Q: What does rev-vdW-DF2 give for LaZrBi (P4/nmm)?
A: The density of states within about 0.4 eV of the Fermi energy is 0.984 states/eV per atom.

Task: estimate the GGA-PBEsol result for BePbSb₂ (I4̄2d).
Answer: density of states within about 0.4 eV of the Fermi energy 0.189 states/eV per atom, arithmetic mean of the Voigt and Reuss shear moduli 23.66 GPa, Young's modulus (Voigt–Reuss–Hill average) 60.77 GPa, elastic tensor component C11 69.79 GPa, elastic tensor component C12 36.89 GPa and elastic tensor component C13 35.33 GPa

Q: What does BEEF-vdW give for In₆AsP₂Sb₃ (C2/m)?
A: The density of states within about 0.4 eV of the Fermi energy is 0.502 states/eV per atom.

Task: estimate the HSE06 hybrid DFT result for indium arsenide (P6₃/mmc).
Answer: density of states within about 0.4 eV of the Fermi energy 0.334 states/eV per atom and highest zone-center phonon frequency of the computed cell 168.3 1/cm

Task: estimate the GGA-PBEsol result for FeCoSnSi₃ (C2).
Answer: density of states within about 0.4 eV of the Fermi energy 0.627 states/eV per atom, arithmetic mean of the Voigt and Reuss shear moduli 89.54 GPa, Young's modulus (Voigt–Reuss–Hill average) 228.7 GPa, highest zone-center phonon frequency of the computed cell 368.6 1/cm, ΔH_mix relative to FeCoSn₄ (I422) and FeCoSi₄ (I422) 126.5 meV per atom and isotropic Poisson ratio (VRH) 0.277

Q: What does HSE06 hybrid DFT give for CoNi₃Si₈ (Cmmm)?
A: The density of states within about 0.4 eV of the Fermi energy is 0.120 states/eV per atom.

Task: estimate the r2SCAN meta-GGA result for SrInN (P4/nmm).
Answer: density of states within about 0.4 eV of the Fermi energy 0.153 states/eV per atom

Task: estimate the BEEF-vdW result for La₂CuAuZn₄SnGe (Amm2).
Answer: density of states within about 0.4 eV of the Fermi energy 0.427 states/eV per atom

Q: What does r²SCAN+SOC give for Hf4SeS (Amm2)?
A: The density of states within about 0.4 eV of the Fermi energy is 0.432 states/eV per atom.

Task: estimate the HSE06 hybrid DFT result for La2W4PbSiGe2C2 (I4mm).
Answer: density of states within about 0.4 eV of the Fermi energy 0.325 states/eV per atom, arithmetic mean of the Voigt and Reuss shear moduli 103.2 GPa, Young's modulus (Voigt–Reuss–Hill average) 257.4 GPa, elastic tensor component C11 351.1 GPa, elastic tensor component C12 123.4 GPa and elastic tensor component C13 90.55 GPa

Q: What does r2SCAN meta-GGA give for ordered Sc₂Hf₀.₅Ti₀.₅In₃ (I4/mmm) (remark: doubtful: two programs disagree under PBEsol)?
A: The density of states within about 0.4 eV of the Fermi energy is 0.579 states/eV per atom.

Task: estimate the HSE12s result for IrPb (P6₃/mmc).
Answer: density of states within about 0.4 eV of the Fermi energy 0.348 states/eV per atom